Calculated properties

Q: What does DFT-r2SCAN give for Sn on Al's site in wurtzite AlN (P63mc) (charge +1) (remark: such values missed their lab check)?
A: The initial-state N 1s BE shift vs. the perfect crystal (avg. of 3 atoms, 2.0 Å from defect center) is 1.21 eV, the ΔEB(N 1s) w.r.t. perfect bulk (initial-state approx., 1 atom, 2.1 Å from defect center) is 1.26 eV and the ΔEB(N 1s) w.r.t. perfect bulk (initial-state approx., 1 atom, 3.0 Å from defect center) is 0.70 eV.

Task: estimate the DFT-HSE06 result for monoclinic (P21/c) Hf0.5Zr0.5O2 with Be on 6.25% of the cation sites and compensating vacancies on 3.12% of the O sites (stress-free, one quasi-random Hf15Zr15Be2O62 cell) (remark: not checked against measurements).
Answer: direction-averaged optical permittivity 4.23

Q: What does HSE06 on r2SCAN+rVV10 geometries give for Mg-Ti co-doped wurtzite AlN with 16.7% Mg and 16.7% Ti on the cation sites (film orientation (0001), +1% biaxial strain, Al₃₂Mg₈Ti₈N₄₈ simulation cell, one quasi-random structure) (remark: this method missed its lab check)?
A: The calculated VBM–CBM gap (counting any defect levels) is 2.8 eV.

Q: What does DFT-r2SCAN give for Zn on Hf's site at the I2 stacking fault on (0001) in Hf (P63/mmc)?
A: The nearest-neighbor distance of Zn on the site nearest the fault plane is 3.115 Å, the shortest interatomic distance to Zn at a site far from the fault is 3.084 Å and the relaxation volume at a bulk-like site far from the fault plane is -8.1 Å^3.

Task: estimate the PBE0-D3(BJ)//ωB97X-D3(BJ) result for the GeClI + Cl channel of gas-phase GeCl₂I dissociation (remark: not checked against measurements).
Answer: D_0 2.18 eV

Q: What does HSE06 on r2SCAN geometries give for an O atom (bonded to 1 In, 1 Ga and 1 Zn; 3.89 Å from the defect) at an O vacancy holding one H (charge +1; as H on metal; the missing O was bonded to 1 In and 2 Ga; nearest metals Ga at 1.8 Å, In at 1.9 Å, Ga at 2.2 Å, Ga at 3.6 Å and Ga at 3.7 Å) in a-InGaZnO (In:Ga:Zn = 1:2:1) (remark: such values missed their lab check; a learned potential made the glass; includes a lasting rearrangement of the glass)?
A: The C_Q(¹⁷O) is 4.47 MHz.

Task: estimate the rev-vdW-DF2//r2SCAN+rVV10 result for TMA adsorbed on H-terminated Ge(110) with one H per outermost Ge atom (not dissociated, surface concentration 0.74E14 cm-2) (remark: not checked against measurements).
Answer: adsorption energy relative to ½ Al2Me6 -0.01 eV

Task: estimate the PBE0-D3(BJ)//ωB97X-D3(BJ) result for the electron-attachment-induced fragmentation of vapor-phase TeI₂ into TeI⁻ and neutral I (remark: not checked against measurements).
Answer: 0 K thermochemical threshold energy -0.72 eV

Task: estimate the DFT-r2SCAN result for an O atom (bonded to 2 Ga and 1 Zn; 3.53 Å from the defect) at an O vacancy (charge +2; the missing O was bonded to 1 In and 2 Ga; nearest metals In at 2.0 Å, Ga at 2.7 Å, Ga at 3.0 Å, Ga at 3.2 Å and Ga at 3.7 Å) in InGaZnO₄ (amorphous, low density, 4.75 g/cm³) (remark: not checked against measurements; a learned potential made the glass; includes a lasting rearrangement of the glass; without the cell's charged background, about 0.2 eV higher per unit of positive charge; with the core hole its sign may differ).
Answer: initial-state O 1s core-level binding energy shift relative to the O average in the defect-free film 0.45 eV and O 1s binding energy shift in the initial-state approximation, relative to the same atom without the defect 0.03 eV

Q: What does HSE06-D3(BJ)//r2SCAN+rVV10 give for the reaction O-H* + HfCl4 → O-HfCl3* + HCl at a full inhibitor layer of butylphosphonic acid (bound by BuPO3H2 + OH* → PC4H10O3* + H2O; 4.7 per nm²), less one molecule per cell, on a-Ta₂O₅ slab with 4.7 surface OH per nm² (1.27 nm² surface unit cell) (remark: not checked against measurements; an unconfirmed saddle; one patch of a glass that a learned potential made; the reference layer relaxed to a lower form; the slab has a lower form)?
A: The ΔETS (vs. separated reactants) is 0.41 eV, the activation barrier relative to the adsorbed state is 2.15 eV and the ETS(inhibited) − ETS(uninhibited), each at its best site is 1.97 eV.

Q: What does rev-vdW-DF2 give for the atomic O adsorbate on the W(110) slab (O areal density 1.8 nm⁻², minimum-energy site)?
A: The height of the oxygen atom over the uppermost atoms of the pristine surface is 1.23 Å, the nearest O–W separation is 2.06 Å and the Bader effective charge of O is -1.10 e.

Task: estimate the r2SCAN+rVV10 result for one HF molecule in densified amorphous SiO₂ network (at one cell's limiting aperture, a ring window of 10 Si and 10 O atoms, centered 2.1 Å from the closest atom of the undeformed glass, nearest contact H–O 1.61 Å) (remark: the glass is a bond-switching model).
Answer: jump distance 4.1 Å, maximum displacement of any glass atom between the initial and final states of the hop 0.2 Å, single-hop migration barrier from the shallower site (coarser settings) 0.45 eV and single-jump Ea from the more stable side (coarser settings) 0.71 eV

Q: What does r2SCAN+rVV10 give for a freestanding rutile-type GeO₂ (P42/mnm) nanosheet with (001) faces and a thickness of 7 cation layers (nothing adsorbed on either face) (remark: not checked against measurements)?
A: The vertical distance from cation layer 1 to cation layer 2, counted from the surface and averaged over the upper and lower faces is 1.091 Å, the vertical distance from cation layer 2 to cation layer 3, counted from the surface and averaged over the upper and lower faces is 1.637 Å and the vertical distance from cation layer 3 to cation layer 4, counted from the surface and averaged over the upper and lower faces is 1.391 Å.

Q: What does rev-vdW-DF2//r2SCAN+rVV10 give for the ligand transfer F* + SiHCl(CH3)2 → Cl* + SiHF(CH3)2, which hands Cl to a top Zr atom (originally bonded to 5 F and 3 O) on fluorinated (1̄11) facet of m-ZrO₂ carrying 18.0 F per square nanometre (surface unit cell of 1.33 nm²) (remark: r2SCAN+rVV10 missed its lab check on barriers; a lower path may exist; includes a rearrangement after desorption; the starting site has a lower form; the surface is metastable, as it has a lower form)?
A: The largest cumulative energy rise from any state to a later one on the reaction and desorption pathway is 1.50 eV.

Task: estimate the ωB97M-V//ωB97X-D3(BJ) result for the gas-phase dissociation SiMe2(NMe2)⁻ → SiMe2⁻ + NMe2 (remark: not checked against measurements).
Answer: dissociation energy D_0 3.36 eV

Q: What does ωB97X-D3(BJ) give for gaseous SeBr2⁻ (doublet, anion of: selenium dibromide)?
A: The zero point energy (ZPE) is 0.025 eV.

Task: estimate the DFT-HSE06 result for the point defect O_As in zinc blende GaAs (charge state -1, O relaxed off-center) (remark: from a small supercell, whose images affect the defect strongly).
Answer: on-site spring constant k_min of oxygen in the most compliant direction 2.8 eV/Å², O self-force constant in the principal direction of intermediate stiffness 10.6 eV/Å² and O self-force constant along the stiffest principal axis 15.6 eV/Å²

Task: estimate the HSE06-D3(BJ)//r2SCAN+rVV10 result for the etch step (*Si)SiF3 + F(g) → *Si• + SiF4(g) (F• breaking the last Si-Si back bond; once the site has reacted with 2 F2) on (110) surface of silicon with one F atop every top-layer Si atom (surface unit cell of 1.25 nm²) (remark: this method missed its lab check on barriers; no saddle was found; semilocal DFT tends to lower or remove radicals' barriers).
Answer: largest cumulative energy rise from any state to a later one on the reaction and desorption pathway 0.26 eV

Q: What does HSE06 (partly with r2SCAN force constants) + T-matrix and Boltzmann transport give for As on Sn's site in rutile SnO2 (P42/mnm) (charge +1, no free-carrier scattering, 1e20 defects/cm³) (remark: the same calculation in r2SCAN missed its lab check on dopants that give free carriers; the defect's scattering is probably a little low)?
A: The avg. phonon-defect scattering rate (ΔIFC only, f = 1.5 THz) is 0.22 ns⁻¹, the avg. phonon-defect scattering rate (ΔIFC only, f = 2 THz) is 0.80 ns⁻¹, the avg. phonon-defect scattering rate (ΔIFC only, f = 3 THz) is 11 ns⁻¹, the avg. phonon-defect scattering rate (ΔIFC only, f = 4 THz) is 33 ns⁻¹, the avg. phonon-defect scattering rate (ΔIFC only, f = 6 THz) is 49 ns⁻¹ and the avg. phonon-defect scattering rate (ΔIFC only, f = 8 THz) is 88 ns⁻¹.

Q: What does DFT-PBEsol give for B1 MgO with 2 substitutional Be on the Mg sublattice per 16-formula-unit supercell (one quasi-random cell, (111) film at -1% biaxial strain, space group P1, pseudocubic axes a ≤ b ≤ c, single domain at 0 K and fixed strain) (remark: not checked against measurements; r2SCAN+rVV10 missed a lab check of how strain shifts anatase's soft mode; r2SCAN+rVV10 misses the rise in permittivity seen in real (Be,Mg)O films)?
A: The polarisation response to a 1 MV/cm field normal to the film, in the more polarisable sense is 0.79 μC/cm² and the energy stored per unit volume at a through-thickness field of 1 MV/cm of the softer polarity is 0.40 J/cm³.

Q: What does B2GP-PLYP-D3(BJ)//ωB97X-D3(BJ) give for the electron-attachment-induced fragmentation of vapor-phase PF₅ into PF₄⁻ and neutral F (remark: not checked against measurements)?
A: The 0 K thermochemical threshold energy is 2.53 eV.

Task: estimate the HSE06 + Boltzmann transport with a constant mean free path result for Heusler Pd₂HfAl (r²SCAN geometry) (remark: the same calculation in r2SCAN missed its lab check; the lattice has imaginary phonons at 295 K in one or more functionals).
Answer: apparent carrier conc. n_Hall at 295 K (from magnitude of avg. RH) 64.6 ×10²² cm⁻³ and Hall mobility per nm of mean free path at 295 K 0.0829 cm2/V·s

Task: estimate the r2SCAN+rVV10 result for the etch step (*Ge)(*Si)GeCl2 + Cl2(g) → (*Si)GeCl3 + *GeCl (Cl2 breaking the Ge-Ge back bond; once the site has reacted with 1 Cl2) on Si0.5Ge0.5(100)-(2×1), with one Cl on each dimer atom (at the Ge that starts bonded to Cl at 2.18, Cl at 2.27, Si at 2.44 and Ge at 2.52 Å, whose 2.52 Å bond breaks, 1.22 nm² cell) (remark: includes the strain of a crowded layer; one random arrangement of the alloy).
Answer: Ge-Cl distance at the transition state (a bond that the reaction forms, shorter of two) 2.99 Å, Ge-Cl distance at the transition state (a bond that the reaction forms, longer of two) 4.46 Å, TS bond distance of the Cl–Cl bond cleaved in the reaction 2.09 Å and TS bond distance of the Ge–Ge bond cleaved in the reaction 2.73 Å

Q: What does binary-encounter-Bethe (BEB) theory on Hartree-Fock orbitals with an ωB97M-V threshold give for gaseous Hdmamp (name: 1-dimethylamino-2-methyl-2-propanol) (remark: not checked against measurements)?
A: The E(σ_max) for electron-impact ionization is 80 eV.